{"compound": "AgAu2Ga", "space_group": "F-43m", "method": "RPBE", "frequency of the lowest Γ-point optical mode (negative values denote imaginary frequencies) [cm⁻¹]": 89.23}